Simulation summary

Formula, Space group, System, Theory, Remark, Initial-state As 3d core-level shift ΔE_B with respect to the perfect crystal for the atom at 1.6 Å from the defect centre [eV], "As 3d core-electron binding energy shift ΔCEBE referenced to defect-free bulk (initial-state model, mean of 2 atoms at a distance of 3.2 Å from the defect centre) [eV]", "As 3d core-electron binding energy shift ΔCEBE referenced to defect-free bulk (initial-state model, mean of 2 atoms at a distance of 3.3 Å from the defect centre) [eV]", Initial-state As 3d core-level shift ΔE_B with respect to the perfect crystal for the atom at 4.3 Å from the defect centre [eV], Initial-state As 3d core-level shift ΔE_B with respect to the perfect crystal for the atom at 4.4 Å from the defect centre [eV]
zinc-blende GaAs, F-43m, "Mg on Ga's site next to Sn on Ga's site, charge 0", r2SCAN, such values missed their lab check; one k-point can split like atoms by about 0.3 eV, -0.17, -0.53, 0.30, -0.57, 0.31